PBEsol+D3 gives the (1 0 1) Ga$_{2}$SnBi$_{2}$ surface (space group I4/mmm, no. 139) (t$_{film}$ = 3.7 Å) a work function Φ of 4.30 eV. hybrid DFT (HSE06) predicts that the (0 0 1) Ca$_{5}$Au$_{2}$ surface (space group C2/c, no. 15) (t$_{film}$ = 7.6 Å) has a work function Φ of 2.83 eV. v2-sregTM predicts that a 2D sheet of PtTa$_{2}$S$_{4}$Se$_{2}$ (space group C2/m, no. 12) (number of layers: 1) has a work function Φ of 5.27 eV. DFT-PBEsol gives the (0 1 0) Rh$_{6}$NiAl$_{5}$ surface (space group Cmmm, no. 65) (t$_{film}$ = 18.8 Å) a work function Φ of 4.96 eV.